Calculated properties

At the RPBE on r²SCAN geometries level, substitutional P solute on the Ru site at a coherent (111) twin boundary in ruthenium (Ru) (Fm-3m) (remark: not checked against measurements; the reference site may not be converged) shows a segregation energy at the site closest to the fault plane (negative = bound) of 0.079 eV and a ΔE_seg (most favorable site near the fault, negative = segregation favored) of -0.006 eV. At the DFT-r2SCAN level, Ti on Cu's site at the top of the slip by 1/2[1-10] on (110) in Cu (Fm-3m) (remark: not checked against measurements; the reference site may not be converged) shows a segregation energy at the site closest to the fault plane (negative = bound) of -0.010 eV and a ΔE_seg (most favorable site near the fault, negative = segregation favored) of -0.109 eV. At the HSE06 on r²SCAN geometries level, substitutional Fe solute on the Zn site at a coherent (111) twin boundary in zinc telluride (ZnTe) (F-43m) (ortho-twin, in the +1 charge state) (remark: not checked against measurements) shows a dopant segregation energy at the site closest to the fault plane, taken from the side of the polar fault with the lower dopant energy, negative values meaning segregation is favored of -0.005 eV. According to DFT-r2SCAN, substitutional Ti on the Al site at the (11-20) prismatic stacking fault in aluminum nitride (AlN) (P63mc) (R = 1/2[1-101], q = +1) (remark: not checked against measurements) has a segregation energy at the site closest to the fault plane (negative = bound) of -0.074 eV. At the RPBE on rescaled rev-vdW-DF2 geometries level, substitutional W at a top-layer Ni site of the Ni-terminated δ-Ni2Si(100) surface (unit cell with b < a < c) (remark: the same calculation in rev-vdW-DF2 missed its lab check on pure metals; run without spin, though it may be magnetic) shows an energy of the impurity at this site relative to the same kind of site 4.4 Å deep (negative means more stable here) of 1.07 eV. At the DFT-r2SCAN level, tin at a substitutional silicon site at the extrinsic stacking fault on the (111) plane in silicon carbide (SiC) (F-43m) (in the q = 0 charge state) (remark: not checked against measurements) shows a segregation energy at the site closest to the fault plane (negative = bound) of 0.002 eV, a ΔE_seg (most favorable site near the fault, negative = segregation favored) of -0.042 eV and a change in fault energy per 1% of sites, estimated for a dilute random solid solution of 0.2 mJ/m². At the PBEsol on r²SCAN geometries level, Ni on W's site at the coherent twin boundary on (112) in W (Im-3m) (remark: not checked against measurements) shows a segregation energy at the site closest to the fault plane (negative = bound) of -0.125 eV and a ΔE_seg (most favorable site near the fault, negative = segregation favored) of -0.585 eV. At the RPBE on rescaled r²SCAN geometries (VASP) level, O in an interstitial site at the intrinsic (111) stacking fault in aluminum (Al) (Fm-3m) (remark: not checked against measurements) shows a segregation energy for the most stable site in the planar fault, with negative values meaning binding of 0.010 eV. According to HSE06 on r²SCAN geometries, interstitial Li atom at a coherent twin interface on the (111) plane of indium arsenide (InAs) (F-43m) (ortho-twin, in the +1 charge state) (remark: not checked against measurements) has a minimum segregation energy over sites in the planar fault, for the side of the polar fault on which the defect has the lower energy, negative if bound to the fault of 0.002 eV and a dopant segregation energy at the most favorable site near the fault, taken from the side of the polar fault with the lower dopant energy, negative values meaning segregation is favored of -0.006 eV. At the HSE06 on r²SCAN geometries level, substitutional S on the N site at the (10-10) IDB* in indium nitride (InN) (P63mc) (in the q = +1 charge state) (remark: not checked against measurements) shows a segregation energy at the site closest to the fault plane (negative = bound) of 0.000 eV and a ΔE_seg (most favorable site near the fault, negative = segregation favored) of -0.049 eV. According to r²SCAN (VASP), Y_In at the (111) intrinsic stacking fault in indium phosphide (InP) (F-43m) (in the q = 0 charge state) (remark: not checked against measurements) has a segregation energy at the site closest to the fault plane (negative = bound) of -0.096 eV and a change in the fault energy per 1% of sites (of the In sites, estimated for a dilute random solution) of -1.9 mJ/m². According to HSE06 on r²SCAN geometries, Te_N at the (111) intrinsic stacking fault in gallium nitride (GaN) (F-43m) (in the q = +1 charge state) (remark: not checked against measurements) has a dopant segregation energy at the site closest to the fault plane, taken from the side of the polar fault with the lower dopant energy, negative values meaning segregation is favored of 0.233 eV and a dopant segregation energy at the most favorable site near the fault, taken from the side of the polar fault with the lower dopant energy, negative values meaning segregation is favored of -0.079 eV. According to PBEsol on r²SCAN geometries, substitutional Sc solute on the B site at a coherent (111) twin boundary in boron nitride (BN) (F-43m) (ortho-twin, in the 0 charge state) (remark: not checked against measurements) has a segregation energy at the site closest to the fault plane (negative = bound) of -0.100 eV and a ΔE_seg (most favorable site near the fault, negative = segregation favored) of -0.538 eV. At the PBEsol on r²SCAN geometries level, substitutional Mg on the Zn site at the (11-20) prismatic stacking fault in zinc oxide (ZnO) (P63mc) (R = 1/2[1-101], q = 0) (remark: not checked against measurements) shows a segregation energy at the site closest to the fault plane (negative = bound) of 0.032 eV and a ΔE_seg (most favorable site near the fault, negative = segregation favored) of -0.012 eV. According to r²SCAN+rVV10 on rescaled rev-vdW-DF2 geometries, Pt in place of one Si atom 1.5 Å below the Si-terminated IrSi(011) surface (axes b < a < c) (remark: the same calculation in rev-vdW-DF2 missed its lab check on pure metals; reference state: a whole plane shifted sideways, so it may depend on the slab's size) has an energy of the impurity at this site relative to the same kind of site 4.5 Å deep (negative means more stable here) of -0.51 eV. According to RPBE on r²SCAN geometries, Sb on Au's site at the top of the slip by 1/6[11-2] on (111) in Au (Fm-3m) (remark: not checked against measurements) has a segregation energy at the site closest to the fault plane (negative = bound) of -0.094 eV. At the r²SCAN (VASP) level, Al on Ge's site at the extrinsic stacking fault on (111) in Ge (Fd-3m) (charge 0, with its carrier, as in a heavily doped crystal) (remark: not checked against measurements) shows a segregation energy at the site closest to the fault plane (negative = bound) of -0.024 eV. According to r²SCAN (VASP), magnesium at a substitutional gallium site at the extrinsic stacking fault on the (111) plane in gallium arsenide (GaAs) (F-43m) (in the q = -1 charge state) (remark: not checked against measurements; uncertain by about 0.005 eV from the potential step across the fault) has a dopant segregation energy at the site closest to the fault plane, taken from the side of the polar fault with the lower dopant energy, negative values meaning segregation is favored of -0.014 eV and a dopant segregation energy at the most favorable site near the fault, taken from the side of the polar fault with the lower dopant energy, negative values meaning segregation is favored of -0.024 eV. According to RPBE on rescaled rev-vdW-DF2 geometries, Ti_Co in CoSi2(111) (Si-terminated, site depth 0.7 Å) (remark: the same calculation in rev-vdW-DF2 missed its lab check on pure metals; the thin clean slab is slightly more stable with its upper planes slid; reference state: metastable, as the impurity lies lower away from the site) has an energy of the impurity at this site relative to the same kind of site 3.8 Å deep (negative means more stable here) of -0.64 eV. According to BEEF-vdW on rescaled rev-vdW-DF2 geometries, a single Ag-for-Si substitution 3.0 Å under the mixed Co–Si termination of CoSi(100) (remark: the same calculation in rev-vdW-DF2 missed its lab check on pure metals) has an energy of the impurity at this site relative to the same kind of site 4.4 Å deep (negative means more stable here) of -0.04 eV. According to DFT-r2SCAN, substitutional Cr solute on the Mo site at a coherent (112) twin boundary in molybdenum (Mo) (Im-3m) (remark: not checked against measurements; the guest's magnetic state differs between sites) has a segregation energy at the site closest to the fault plane (negative = bound) of -0.015 eV and a ΔE_seg (most favorable site near the fault, negative = segregation favored) of -0.062 eV. At the RPBE on r²SCAN geometries level, B on N's site at the top of the slip by 1/2[1-10] on (110) in TiN (Fm-3m) (remark: not checked against measurements) shows a segregation energy at the site closest to the fault plane (negative = bound) of 0.662 eV and a ΔE_seg (most favorable site near the fault, negative = segregation favored) of -0.065 eV. According to PBEsol on rescaled r²SCAN geometries (VASP), Al_Sc at the (111) APB in scandium trialuminide (Al3Sc) (Pm-3m) (rigid-body shift (1/2)[1-10]) (remark: not checked against measurements; the reference site may not be converged) has a segregation energy at the site closest to the fault plane (negative = bound) of -0.735 eV. At the PBEsol on r²SCAN geometries level, Rh substituting for Ta at the unstable stacking fault for 1/2[1-11] slip on (110) in tantalum (Ta) (Im-3m) (remark: not checked against measurements) shows a segregation energy at the site closest to the fault plane (negative = bound) of 0.202 eV and a ΔE_seg (most favorable site near the fault, negative = segregation favored) of 0.024 eV. At the HSE06 on r²SCAN geometries level, the Sb vacancy at the coherent twin boundary on (111) in GaSb (F-43m) (a rotation twin, charge +1) (remark: not checked against measurements) shows a dopant segregation energy at the site closest to the fault plane, taken from the side of the polar fault with the lower dopant energy, negative values meaning segregation is favored of -0.044 eV. According to RPBE on r²SCAN geometries, Zr_Al at the (110) APB in ruthenium aluminide (RuAl) (Pm-3m) (fault vector 1/2[1-11], slid laterally off the ideal configuration) (remark: not checked against measurements) has a segregation energy at the site closest to the fault plane (negative = bound) of -0.106 eV. According to rev-vdW-DF2, Mg in place of one Ni atom 0.7 Å below the Si-terminated NiSi2(111) surface (Mg relaxes off the site) (remark: this method missed its lab check on pure metals; reference state: metastable, as a structure with a displaced host atom lies lower) has an energy of the impurity at this site relative to the same kind of site 3.8 Å deep (negative means more stable here) of -2.13 eV. According to HSE06 on r²SCAN geometries, Ag substituting for Cd at the I2 intrinsic stacking fault on (0001) in cadmium sulfide (CdS) (P63mc) (in the q = -1 charge state) (remark: not checked against measurements) has a dopant segregation energy at the site closest to the fault plane, taken from the side of the polar fault with the lower dopant energy, negative values meaning segregation is favored of 0.023 eV and a dopant segregation energy at the most favorable site near the fault, taken from the side of the polar fault with the lower dopant energy, negative values meaning segregation is favored of -0.002 eV. According to PBEsol on r²SCAN geometries, substitutional Cu solute on the Nb site at a coherent (112) twin boundary in niobium (Nb) (Im-3m) (after a lateral shift from the ideal structure) (remark: not checked against measurements; the reference site may not be converged) has a segregation energy at the site closest to the fault plane (negative = bound) of -0.089 eV. At the PBEsol on r²SCAN geometries level, Ge on Ni's site at the antiphase boundary on (112) in NiAl (Pm-3m) (with a shift of 1/2[11-1]) (remark: not checked against measurements; may be too low, as whole planes slid) shows a segregation energy at the site closest to the fault plane (negative = bound) of -1.065 eV. According to BEEF-vdW on rescaled rev-vdW-DF2 geometries, Si_Cu in CuAl2(001) (θ phase, Al-terminated, site depth 1.0 Å) (remark: the same calculation in rev-vdW-DF2 missed its lab check on pure metals; reference state: run without spin, though it may be magnetic) has an energy of the impurity at this site relative to the same kind of site 3.5 Å deep (negative means more stable here) of -0.25 eV. At the HSE06 on r²SCAN geometries (VASP) level, Ga_In at the (111) intrinsic stacking fault in indium antimonide (InSb) (F-43m) (in the q = 0 charge state) (remark: not checked against measurements) shows a segregation energy at the site closest to the fault plane (negative = bound) of 0.018 eV and a ΔE_seg (most favorable site near the fault, negative = segregation favored) of 0.006 eV.